Computed values

Within r2SCAN, In diffusion by exchange with a vacancy in ScAl (Pm-3m, no. 221) (starting from In_Sc + V_Sc, lowest-energy pair with In moved to the Al site) (remark: not checked against measurements; the host rearranges differently round the pair and the lone vacancy) is found to have a vacancy–solute binding energy, positive for attraction of 0.33 eV.
Within PBEsol on r²SCAN geometries, Cr diffusion by exchange with a vacancy in RuSi (Pm-3m, no. 221) (substituting for Si, as a complex with a vacant Si site) (remark: not checked against measurements) is found to have a vacancy–solute binding energy, positive for attraction of 0.00 eV.
Within optB86b-vdW on r²SCAN geometries, Ni diffusion by exchange with a vacancy in MoC (P-6m2, no. 187) (substituting for Mo, as a complex with a vacant Mo site) (remark: not checked against measurements) is found to have a vacancy–solute binding energy, positive for attraction of 0.39 eV.
Within PBEsol on r²SCAN geometries, Bi diffusion by exchange with a vacancy in TiSi2 (Cmcm, no. 63) (substituting for Si, with an Si vacancy partner, cell setting a < c < b) (remark: not checked against measurements) is found to have a vacancy–solute binding energy, positive for attraction of 1.05 eV.
Within PBEsol on r²SCAN geometries, Ag diffusion by exchange with a vacancy in NiSi2 (Fm-3m, no. 225) (starting from Ag_Ni + V_Ni, lowest-energy pair with Ag moved to the Si site) (remark: not checked against measurements; the host rearranges differently round the pair and the lone vacancy) is found to have a vacancy–solute binding energy, positive for attraction of 0.85 eV.
Within RPBE on r²SCAN geometries, Pt diffusion by exchange with a vacancy in Pd2Si (P-62m, no. 189) (substituting for Pd, as a complex with a vacant Pd site) (remark: not checked against measurements) is found to have a vacancy–solute binding energy, positive for attraction of 0.08 eV.
Pd diffusion by exchange with a vacancy in TaN (P-62m, no. 189) (substituting for Ta, as a complex with a vacant Ta site) was studied in r2SCAN (remark: not checked against measurements; may not be converged with the cell's size), where its vacancy–solute binding energy, positive for attraction equals 0.11 eV.
Within optB86b-vdW on r²SCAN geometries, Cu migration by the vacancy mechanism in IrAl (Pm-3m) (on Al's site, paired with a vacancy of Al) (remark: not checked against measurements; may not be converged with the cell's size) is found to have a vacancy–solute binding energy, positive for attraction of -0.24 eV.
Within optB86b-vdW on r²SCAN geometries, Mn diffusion by exchange with a vacancy in VN (P-6m2, no. 187) (V-site substitutional–vacancy pair, vacancy also on the V site) (remark: not checked against measurements) is found to have a vacancy–solute binding energy, positive for attraction of -0.08 eV.
Li migration by the vacancy mechanism in NbN (P-6m2) (on Nb's site, paired with a vacancy of Nb) was studied in optB86b-vdW on r²SCAN geometries (remark: not checked against measurements), where its vacancy–solute binding energy, positive for attraction equals 0.53 eV.
Zn diffusion by exchange with a vacancy in MoP (P-6m2, no. 187) (substituting for P, as a complex with a vacant P site) was studied in PBEsol on r²SCAN geometries (remark: not checked against measurements), where its vacancy–solute binding energy, positive for attraction equals -0.02 eV.
Cu diffusion by exchange with a vacancy in NbAl3 (I4/mmm, no. 139) (substituting for Al, as a complex with a vacant Al site) was studied in PBEsol on r²SCAN geometries (remark: not checked against measurements), where its vacancy–solute binding energy, positive for attraction equals -0.16 eV.
Within PBEsol on r²SCAN geometries, Sc migration by the vacancy mechanism in TiN (Fm-3m) (on Ti's site, paired with a vacancy of Ti) (remark: not checked against measurements) is found to have a vacancy–solute binding energy, positive for attraction of 0.02 eV.
Within r2SCAN, Mn diffusion by exchange with a vacancy in Nb4N3 (I4/mmm, no. 139) (substituting for Nb, as a complex with a vacant Nb site) (remark: not checked against measurements) is found to have a vacancy–solute binding energy, positive for attraction of 0.09 eV.
Bi diffusion by exchange with a vacancy in CoSi2 (Fm-3m, no. 225) (substituting for Si, as a complex with a vacant Si site) was studied in r2SCAN (remark: not checked against measurements; the host rearranges differently round the pair and the lone vacancy), where its vacancy–solute binding energy, positive for attraction equals 1.41 eV.
Within PBEsol on r²SCAN geometries, Y diffusion by exchange with a vacancy in ZrN (Fm-3m, no. 225) (substituting for Zr, as a complex with a vacant Zr site) (remark: not checked against measurements) is found to have a vacancy–solute binding energy, positive for attraction of 0.03 eV.
In diffusion by exchange with a vacancy in Ti3SiC2 (P63/mmc, no. 194) (substituting for Si, as a complex with a vacant Si site) was studied in r2SCAN (remark: not checked against measurements), where its vacancy–solute binding energy, positive for attraction equals -0.04 eV.
Within RPBE on r²SCAN geometries, Ag diffusion by exchange with a vacancy in NbC (Fm-3m, no. 225) (substituting for C, as a complex with a vacant C site) (remark: not checked against measurements; the ideal crystal is unstable in this method) is found to have a vacancy–solute binding energy, positive for attraction of 0.02 eV.
Mn diffusion by exchange with a vacancy in ZrC (Fm-3m, no. 225) (substituting for Zr, as a complex with a vacant Zr site) was studied in optB86b-vdW on r²SCAN geometries (remark: not checked against measurements), where its vacancy–solute binding energy, positive for attraction equals 1.10 eV.
Co diffusion by exchange with a vacancy in Mo3Al (Pm-3n, no. 223) (substituting for Mo, as a complex with a vacant Mo site) was studied in PBEsol on r²SCAN geometries (remark: not checked against measurements), where its vacancy–solute binding energy, positive for attraction equals 0.43 eV.